TiRu4Al3 (space group I4/mmm), neutral Al vacancy (site 1 of 2), 32-atom cell, from the pure elements / rev-vdW-DF2 (remark: doubtful: it includes the strain energy of another functional's geometry) / formation energy 4.9 eV
Mg4La2PtCu (space group Amm2) / mBEEF / density of states N(E) averaged over approximately E$_{F}$ ± 0.2 eV 0.545 states/eV per atom
B1 NaCl, (001) surface plane, 8.4-Å-thick slab / r²SCAN (remark: doubtful) / mean nearest-neighbour distance 2.763 Å / smallest interatomic separation 2.731 Å
In3 N1 Sb2 (space group I-4m2, tetragonal), neutral vacant In site (Va$_{\mathrm{In}}$) (next to 2 N), periodic cell with 30 atoms / r²SCAN / maximum displacement of a host atom from its unrelaxed position 0.663 Å
scandium titanium silicide ScTiSi (space group P4/nmm, tetragonal) / WC / density of states N(E) averaged over approximately E$_{F}$ ± 0.4 eV 0.931 states/eV per atom
Ti-Nb compound TiNb$_{11}$ (space group P2/m, monoclinic) / r²SCAN / cell length a 4.660 Å / unit-cell edge length b 6.594 Å / c lattice constant 7.380 Å / density 8.253 g/cm3 / mean nearest-neighbour distance 2.841 Å / average distance between Ti and its 8 nearest neighbours 2.873 Å
Sc-Pt-Ag-In compound ScPtAgIn (space group F-43m, cubic) / r2SCAN+SOC (remark: doubtful: it includes the strain energy of another functional's geometry) / formation enthalpy -0.7 eV/atom
ZnFePO5 (space group P-1) / GAM / highest spin moment of any atom 3.978 μ_B
barium nickel germanide BaNi$_{2}$Ge (space group P6$_{3}$/mmc, hexagonal), (10-10) surface plane, 3.6-Å-thick slab / r²SCAN (remark: doubtful) / density of states N(E) averaged over approximately E$_{F}$ ± 0.2 eV 1.078 states/eV per atom
Sr3Ca2Al5Sn (space group P-6m2), Cd substituting for Ca, 16.7% Cd / GGA-PBEsol / density of states N(E) averaged over approximately E$_{F}$ ± 0.4 eV 0.462 states/eV per atom
CoCu (space group R-3m) / HISS (remark: doubtful: the cells may be in different spin or electronic states, so their differences needn't come from the stated change) / density of states N(E) averaged over approximately E$_{F}$ ± 0.2 eV 0.314 states/eV per atom / spin polarization around the Fermi energy -35.22 %
Zr2CoNi (space group P21/m), (010) surface, 6.0 Å film / r²SCAN / γ$_{surf}$ 2.1 J/m2
As1 Nb5 Te2 (space group Cm, monoclinic), two solute atoms near each other / vdW-DF / density of states N(E) averaged over approximately E$_{F}$ ± 0.4 eV 0.761 states/eV per atom
As4 Ga4 In1 Sb1 (space group Imm2, orthorhombic), (010) surface plane, 8.3-Å-thick slab / r²SCAN / calculated E$_{g}$^dir 0.969 eV
CaSb (space group P-62m) / r²SCAN / cell length a 8.402 Å / c lattice constant 6.412 Å
titanium tungsten oxide Ti$_{6}$WO$_{12}$ (space group R-3, rhombohedral), (10-11) surface plane, 11.3-Å-thick slab / r²SCAN / work function φ 4.4 eV
SrZnGa3 (space group Fmm2) / r²SCAN / density of states N(E) averaged over approximately E$_{F}$ ± 0.4 eV 0.304 states/eV per atom
Cd3HgSe3Te (space group P3m1), neutral Se-on-Te antisite, 32-atom cell, from the pure elements / GGA-PBEsol / formation energy -0.3 eV
ramsdellite TiO$_{2}$ (space group Pnma, orthorhombic), (100) surface plane, 9.4-Å-thick slab / r²SCAN / ionization energy 8.4 eV; vs experimental value: TiO2 (anatase, I41/amd): ionisation energy = 7.3 eV (valence band maximum relative to vacuum)
Au-Cu-Sn compound AuCu$_{5}$Sn$_{6}$ (space group R-3, rhombohedral), As incorporated on the Sn sublattice (As$_{\mathrm{Sn}}$), substituted fraction x = 1/12 / N12 / density of states N(E) averaged over approximately E$_{F}$ ± 0.4 eV 0.350 states/eV per atom
Sc-Rh-Pd-Ag compound Sc$_{4}$RhPd$_{2}$Ag (space group R-3m, rhombohedral) / optB88-vdW (remark: doubtful: it includes the strain energy of another functional's geometry) / formation enthalpy -0.8 eV/atom
InGa7 (space group I4/mmm) / r2SCAN+D3(BJ) / formation enthalpy 0.1 eV/atom
Sc-Co-Ga compound Sc$_{5}$Co$_{4}$Ga (space group P4/mmm, tetragonal), (110) surface plane, 4.4-Å-thick slab / GGA-PBEsol / calculated E$_{gap}$ 0.0 eV
LaRhPdIn2 (space group P4/nmm), (100) surface, 4.5 Å film / HSE / calculated E$_{gap}$ 0.0 eV
Ca-Mg-Y compound CaMgY$_{2}$ (space group P4/mmm, tetragonal) / GGA-PBEsol / C$_{13}$ 23.19 GPa / C$_{33}$ 43.70 GPa / C$_{44}$ 26.02 GPa / Poisson's ratio (Voigt–Reuss–Hill average) 0.234 / polycrystalline P-wave velocity 4.330 km s⁻¹ / polycrystalline shear wave velocity 2.550 km s⁻¹
Ru-Rh-Ni compound Ru$_{4}$RhNi (space group P3m1, trigonal), (11-20) surface plane, 6.7-Å-thick slab / GGA-PBEsol / γ$_{surf}$ 3.4 J/m2
silver lead manganese chloride Ag$_{2}$PbMnCl$_{6}$ (space group R-3, rhombohedral) / BEEF-vdW / magnetic moment per atom 0.5 μ_B/atom
ordered Zr$_{0.75}$Ti$_{0.25}$O$_{2}$ (space group I-42m, tetragonal), neutral vacant Zr site (Va$_{\mathrm{Zr}}$) (8-fold site), periodic cell with 24 atoms / PBE0 / calculated maximum gap around the Fermi energy 2.234 eV / calculated energy gap between occupied and unoccupied states 1.327 eV / total magnetization of the cell 4 μ_B / highest spin moment of any atom 0.688 μ_B
Au4Cu2Zn3, (001) film, about 12 Å thick (on the ordered crystal's own axes) / HISS / density of states N(E) averaged over approximately E$_{F}$ ± 0.2 eV 0.214 states/eV per atom
Au-Ag-Zn compound Au$_{5}$Ag$_{4}$Zn$_{4}$ (space group I4/m, tetragonal), (110) surface plane, 21.3-Å-thick slab / r²SCAN / density of states N(E) averaged over approximately E$_{F}$ ± 0.2 eV 0.271 states/eV per atom
scandium iron phosphide ScFe$_{4}$P$_{2}$ (space group P4$_{2}$/mnm, tetragonal) / OFR2 / calculated E$_{gap}$ 0.0 eV
ScZrZn2 (space group Fm-3m), neutral Sc vacancy, 32-atom cell / GGA-PBEsol / density of states N(E) averaged over approximately E$_{F}$ ± 0.4 eV 0.849 states/eV per atom